First-principles data

Calculations on a Zn atom (bonded to 4 O at 1.93 to 1.99 Å) (the higher in coupling of 2 such) in a-GaZnO (Ga:Zn = 1:2) (quenched, defect-free, sample ID 6) with r²SCAN with semicore states (remark: such values missed their lab check; a learned potential made the glass) yield a ⁶⁷Zn quadrupolar coupling constant C_Q of 10.8 MHz.
With HSE06 on r²SCAN geometries, we obtain for a Zn atom (neighbours O at 1.91, 1.97 and 2.05 Å; H at 1.87 Å; nearest metal Zn at 3.12 Å; 1.87 Å from the defect) at an O vacancy holding one H (charge +1; as H on metal; the missing O was bonded to 2 In and 2 Zn; nearest metals Zn at 1.9 Å, In at 2.0 Å, Zn at 2.3 Å, In at 2.4 Å and Ga at 3.4 Å) in amorphous InGaZnO4 generated with a cooling rate of 3 K/ps (remark: such values missed their lab check; a learned potential made the glass) a ⁶⁷Zn quadrupolar coupling constant C_Q of -26.8 MHz and an electric-field-gradient (EFG) asymmetry η of 0.41.
With LAK on r²SCAN geometries, we obtain for a Zn atom (bonded to 4 O at 1.96 to 2.09 Å) in amorphous Ga-Zn oxide (Ga:Zn = 1:5) (defect-free, quenched sample 7) (remark: such values missed their lab check; a learned potential made the glass) a ⁶⁷Zn quadrupolar coupling constant C_Q of 18.9 MHz.
Calculations on a Zn atom (bonded to 3 O and 1 H; to 4 O without the defect; 1.73 Å from the defect) at an O vacancy holding one H (charge +1; as H on metal; the missing O was bonded to 1 Ga and 3 Zn; nearest metals Zn at 1.9 Å, Zn at 1.9 Å, Ga at 2.4 Å, Zn at 3.0 Å and Ga at 3.4 Å) in amorphous multicomponent oxide with In, Ga and Zn cations in a mole ratio of 1:3:2 with HSE06 on r²SCAN geometries (remark: such values missed their lab check; a learned potential made the glass) yield a ⁶⁷Zn quadrupolar coupling constant C_Q of -12.3 MHz.
With LAK on r²SCAN geometries, we obtain for a Zn atom (bonded to 4 O; 4.00 Å from the defect) at an O vacancy (charge 0; the missing O was bonded to 4 In; nearest metals In at 1.4 Å, In at 2.0 Å, In at 2.4 Å, In at 2.8 Å and Zn at 3.7 Å) in a-InZnO (In:Zn = 2:1) (remark: such values missed their lab check; a learned potential made the glass) a ⁶⁷Zn quadrupolar coupling constant C_Q of 22.0 MHz.
With LAK on r²SCAN geometries, we obtain for a Zn atom (bonded to 4 O; 3.99 Å from the defect) at an O vacancy (charge 0; the missing O was bonded to 4 Zn; nearest metals Zn at 1.6 Å, Zn at 1.7 Å, Zn at 1.8 Å, Zn at 2.0 Å and Zn at 3.4 Å) in a-InZnO (In:Zn = 1:5) (remark: such values missed their lab check; a learned potential made the glass) a ⁶⁷Zn quadrupolar coupling constant C_Q of -22.4 MHz.
With HSE06 on r²SCAN geometries, we obtain for a Zn atom (neighbours O at 1.89, 1.90 and 1.91 Å; nearest metal Ga at 3.16 Å; 2.19 Å from the defect) at an O vacancy (charge +2; the missing O was bonded to 2 In and 2 Zn; nearest metals Zn at 2.2 Å, Zn at 2.2 Å, Ga at 2.7 Å, In at 2.8 Å and In at 2.9 Å) in amorphous In-Ga-Zn oxide (In:Ga:Zn = 1:1:4) (remark: such values missed their lab check; a learned potential made the glass) a ⁶⁷Zn quadrupolar coupling constant C_Q of 52.5 MHz and an electric-field-gradient (EFG) asymmetry η of 0.29.
With LAK on r²SCAN geometries, we obtain for a Zn atom (bonded to 4 O; 3.94 Å from the defect) at an O vacancy holding two H (charge 0; as two H on metals; the missing O was bonded to 2 In and 1 Zn; nearest metals Zn at 1.8 Å, In at 1.9 Å, In at 2.4 Å, In at 3.1 Å and Zn at 3.6 Å) in amorphous In-Zn oxide (In:Zn = 1:2) (remark: such values missed their lab check; a learned potential made the glass; the sign means little, as η is near 1) a ⁶⁷Zn quadrupolar coupling constant C_Q of -25.4 MHz.
Calculations on a Zn atom (bonded to 4 O at 1.91 to 2.10 Å) in amorphous multicomponent oxide with In, Ga and Zn cations in a mole ratio of 10:1:1 (quenched, defect-free, sample ID 7) with LAK on r²SCAN geometries (remark: such values missed their lab check; a learned potential made the glass) yield a ⁶⁷Zn quadrupolar coupling constant C_Q of 26.7 MHz.
Calculations on a Zn atom (with a share of the trapped electrons; neighbours O at 1.90 and 2.09 Å; nearest metal Zn at 2.62 Å; 1.56 Å from the defect) at an O vacancy (charge 0; the missing O was bonded to 1 Ga and 3 Zn; nearest metals Zn at 1.6 Å, Zn at 1.6 Å, Zn at 1.9 Å, Ga at 2.2 Å and Ga at 3.2 Å) in a-GaZnO (Ga:Zn = 1:1) with LAK on r²SCAN geometries (remark: such values missed their lab check; a learned potential made the glass) yield a ⁶⁷Zn quadrupolar coupling constant C_Q of 36.7 MHz and an electric-field-gradient (EFG) asymmetry η of 0.80.
Calculations on a Zn atom (bonded to 4 O at 1.90 to 2.25 Å) in amorphous Ga-Zn oxide (Ga:Zn = 2:1) (defect-free, quenched sample 6) with r²SCAN with semicore states (remark: such values missed their lab check; a learned potential made the glass) yield a ⁶⁷Zn quadrupolar coupling constant C_Q of 48.9 MHz.
Calculations on a Zn atom (bonded to 4 O; 2.27 Å from the defect) at interstitial H (charge -1; as a hydroxyl; nearest metals Zn at 2.3 Å, Zn at 2.4 Å, Ga at 2.6 Å, Zn at 2.6 Å and In at 3.0 Å) in amorphous multicomponent oxide with In, Ga and Zn cations in a mole ratio of 1:3:6 with DFT (r2SCAN) (remark: such values missed their lab check; a learned potential made the glass; metals trap two of the electrons, and in HSE06 such forms are almost never as stable as charge +1; includes a lasting rearrangement of the glass) yield a ⁶⁷Zn quadrupolar coupling constant C_Q of -27.0 MHz and an electric-field-gradient (EFG) asymmetry η of 0.68.
Calculations on a Zn atom (bonded to 4 O at 1.88 to 2.07 Å) in amorphous multicomponent oxide with In, Ga and Zn cations in a mole ratio of 1:1:2 (quenched, defect-free, sample ID 7) with LAK on r²SCAN geometries (remark: such values missed their lab check; a learned potential made the glass) yield a ⁶⁷Zn quadrupolar coupling constant C_Q of 21.7 MHz.
Calculations on a Zn atom (bonded to 4 O; 2.72 Å from the defect) at interstitial H (charge -1; as a hydroxyl; nearest metals Zn at 2.5 Å, Zn at 2.7 Å, In at 2.8 Å, In at 2.8 Å and In at 3.0 Å) in a-InZnO (In:Zn = 1:1) with DFT (r2SCAN) (remark: such values missed their lab check; a learned potential made the glass; it may ionize in a larger cell; metals trap two of the electrons, and in HSE06 such forms are almost never as stable as charge +1) yield a ⁶⁷Zn quadrupolar coupling constant C_Q of 10.6 MHz and an electric-field-gradient (EFG) asymmetry η of 0.63.
Calculations on a Zn atom (bonded to 5 O; 3.76 Å from the defect) at an O vacancy holding one H (charge +1; as H on metal; the missing O was bonded to 3 In; nearest metals In at 2.1 Å, In at 2.3 Å, In at 2.5 Å, Zn at 3.4 Å and In at 3.5 Å) in amorphous In-Ga-Zn oxide (In:Ga:Zn = 5:1:6) with DFT (r2SCAN) (remark: such values missed their lab check; a learned potential made the glass) yield a ⁶⁷Zn quadrupolar coupling constant C_Q of 15.6 MHz and an electric-field-gradient (EFG) asymmetry η of 0.62.
Calculations on a Zn atom (bonded to 4 O; 2.74 Å from the defect) at an O vacancy with one H 2.9 Å away (charge -1; as H on metal; the missing O was bonded to 3 Ga; the metals nearest to the vacant site are Ga at 1.5 Å, Ga at 1.6 Å, Ga at 2.1 Å, Ga at 3.1 Å and Ga at 3.5 Å) in a-GaZnO (Ga:Zn = 5:1) with DFT (r2SCAN) (remark: such values missed their lab check; a learned potential made the glass; metals trap two of the electrons) yield a ⁶⁷Zn quadrupolar coupling constant C_Q of 21.2 MHz and an electric-field-gradient (EFG) asymmetry η of 0.29.
With LAK on r²SCAN geometries, we obtain for a Zn atom (bonded to 4 O at 1.94 to 2.12 Å) in amorphous In-Ga-Zn oxide (In:Ga:Zn = 3:2:1) (defect-free, quenched sample 3) (remark: such values missed their lab check; a learned potential made the glass; the sign means little, as η is near 1) a ⁶⁷Zn quadrupolar coupling constant C_Q of -24.5 MHz.
Calculations on a Zn atom (bonded to 4 O; 3.33 Å from the defect) at an O vacancy holding one H (charge -1; as H on metal; the missing O was bonded to 4 In; nearest metals In at 2.1 Å, In at 2.1 Å, In at 2.5 Å, In at 2.6 Å and In at 2.8 Å) in amorphous In-Ga-Zn oxide (In:Ga:Zn = 3:1:1) with LAK on r²SCAN geometries (remark: such values missed their lab check; a learned potential made the glass; it may ionize in a larger cell; metals trap two of the electrons, and in HSE06 such forms are almost never as stable as charge +1) yield a ⁶⁷Zn quadrupolar coupling constant C_Q of 15.8 MHz.
With HSE06 on r²SCAN geometries, we obtain for a Zn atom (bonded to 4 O; 3.74 Å from the defect) at an O vacancy with one H 2.2 Å away (charge -1; as H on metal; the missing O was bonded to 3 In and 1 Ga; the metals nearest to the vacant site are Ga at 1.6 Å, In at 2.2 Å, In at 2.5 Å, In at 2.5 Å and Ga at 3.4 Å) in amorphous multicomponent oxide with In, Ga and Zn cations in a mole ratio of 2:1:2 (remark: such values missed their lab check; a learned potential made the glass; it may ionize in a larger cell; metals trap two of the electrons, and in HSE06 such forms are almost never as stable as charge +1) a ⁶⁷Zn quadrupolar coupling constant C_Q of 16.5 MHz.
Calculations on a Zn atom (bonded to 4 O; to 5 O without the defect; 3.33 Å from the defect) at interstitial H (charge -1; as a hydroxyl; nearest metals Ga at 2.3 Å, Zn at 2.4 Å, In at 2.7 Å, Zn at 2.8 Å and In at 2.9 Å) in amorphous multicomponent oxide with In, Ga and Zn cations in a mole ratio of 5:1:3 with LAK on r²SCAN geometries (remark: such values missed their lab check; a learned potential made the glass; it may ionize in a larger cell; metals trap two of the electrons, and in HSE06 such forms are almost never as stable as charge +1; includes a lasting rearrangement of the glass) yield a ⁶⁷Zn quadrupolar coupling constant C_Q of -30.4 MHz.
Calculations on a Zn atom (bonded to 4 O; 4.00 Å from the defect) at an O vacancy holding one H (charge -1; as H on metal; the missing O was bonded to 1 In, 1 Ga and 2 Zn; nearest metals Ga at 2.0 Å, Zn at 2.1 Å, Zn at 2.1 Å, In at 2.5 Å and Ga at 3.3 Å) in amorphous multicomponent oxide with In, Ga and Zn cations in a mole ratio of 3:1:2 with HSE06 on r²SCAN geometries (remark: such values missed their lab check; a learned potential made the glass; it may ionize in a larger cell; metals trap two of the electrons, and in HSE06 such forms are almost never as stable as charge +1) yield a ⁶⁷Zn quadrupolar coupling constant C_Q of 22.3 MHz.
Calculations on a Zn atom (neighbours O at 1.81, 1.86 and 2.01 Å; nearest metal In at 2.82 Å; 2.73 Å from the defect) at an O vacancy (charge +2; the missing O was bonded to 1 Ga and 2 Zn; nearest metals Zn at 2.0 Å, Ga at 2.4 Å, Zn at 2.7 Å, Zn at 2.8 Å and Ga at 3.3 Å) in amorphous multicomponent oxide with In, Ga and Zn cations in a mole ratio of 2:1:3 with DFT (r2SCAN) (remark: such values missed their lab check; a learned potential made the glass; includes a lasting rearrangement of the glass; the sign means little, as η is near 1) yield a ⁶⁷Zn quadrupolar coupling constant C_Q of 47.1 MHz and an electric-field-gradient (EFG) asymmetry η of 0.95.
With LAK on r²SCAN geometries, we obtain for a Zn atom (bonded to 4 O; 3.70 Å from the defect) at an O vacancy holding one H (charge +1; as H on metal; the missing O was bonded to 1 In and 3 Zn; nearest metals Zn at 1.8 Å, In at 2.1 Å, Zn at 2.5 Å, Zn at 2.6 Å and Zn at 2.9 Å) in a-InZnO (In:Zn = 1:3) (remark: such values missed their lab check; a learned potential made the glass) a ⁶⁷Zn quadrupolar coupling constant C_Q of -23.3 MHz.